First-principles data

Compound; Symmetry; System; Functional; Remark; Result
polar o-phase (Pca21) Hf0.5Zr0.5O2(001) capacitor with SrO-terminated SrVO3(001) top and bottom electrodes shorted together; -; 8 cation planes thick, ordered alloy, cubic perovskite SrVO3 strained to fit the film, abrupt single-domain model, polarization counted from cubic fluorite, planes counted from the interface that the polarization points away from; r2SCAN+rVV10; "not checked against measurements; the electrode is strained by up to 6.8%"; "average cation charge from Bader analysis in cation layer 7 2.67 e; average cation charge from Bader analysis in cation layer 8 2.60 e"
pristine Mo(110); -; full inhibitor layer of imidazole (bound by imidazole → C3H3N2* + ½ H2), grafting density 5.9 molecules/nm², 1.54 nm² simulation cell; r2SCAN+rVV10; this method missed its lab check on layers' densities and losses; "average reaction energy per molecule -1.86 eV; energy change on re-adsorption of the most loosely bound inhibitor molecule -0.71 eV"
CH2CHC/Rh(211) adsorption system; -; -; rev-vdW-DF2; -; "shortest C–Rh bond length between adsorbate and surface 2.00 Å; maximum C-C bond length within the adsorbate 1.45 Å; max. C-H bond length (adsorbate) 1.11 Å"
amorphous phase of In-Ga-Zn-O with 5:1:3 cation stoichiometry; -; "O atom (bonded to 4 In; 3.89 Å from the defect) at an O vacancy (charge 0; the missing O was bonded to 3 In and 1 Ga; nearest metals In at 2.0 Å, In at 2.1 Å, In at 2.3 Å, Ga at 2.6 Å and In at 3.5 Å)"; HSE06 on r2SCAN geometries; "such values missed their lab check; a learned potential made the glass; it may ionize in a larger cell"; ¹⁷O quadrupole coupling constant (C_Q) 2.47 MHz
Ti(CH3)I3* + H* -> TiI3* + CH4* step on the Al-terminated Al3Ti(110) slab; -; -; harmonic transition-state theory on r2SCAN+rVV10//rev-vdW-DF2; "the same calculation in rev-vdW-DF2 missed its lab check on barriers; a lower path, on which other bonds change too, may exist"; log10(k_rev/s⁻¹) at 300 °C, per site at unit coverages -3.0
polar orthorhombic (Pca21) HfO2 with Mg on 9.38% of the cation sites and compensating vacancies on 4.69% of the O sites; -; stress-free, one quasi-random Hf29Mg3O61 cell, single domain, axis 1 the long one and 3 along the polarization as counted from fluorite; r²SCAN; "not checked against measurements; functionals disagree widely"; effective piezoelectric coefficient d33,f of a clamped film along c -1.96 pm/V
SiPh(OMe)3 adsorbed on dried amorphous SiO2, with strained, exposed Si and 1.4 free OH per nm²; -; adsorbed as the whole molecule, 0.69 per square nanometre; r2SCAN+rVV10; "one small patch, and a learned potential made the glass; the surface is metastable, as it has a lower form; at best metastable, as a reacted form is lower in r2SCAN+rVV10"; "shortest bond from adsorbate O to surface Si 1.83 Å; shortest H···O hydrogen-bond distance (surface O-H donor) 1.90 Å; largest Δd(Si-O) on adsorption 0.090 Å; largest Δd(C-O) on adsorption 0.058 Å; largest Δd(Si-C) on adsorption -0.012 Å"
β-Ga2O3; C2/m; W on Ga's site, on the Ga site with 6 O neighbours at a mean 2.00 Å, net spin 1 μB at charge +2 and 2 μB at charge +1; r²SCAN; "the host also self-traps holes; from an extrapolated curve; such barriers missed their lab check, and real ones can be far lower"; Marcus barrier for valence-band hole capture by the +1 charge state 0.48 eV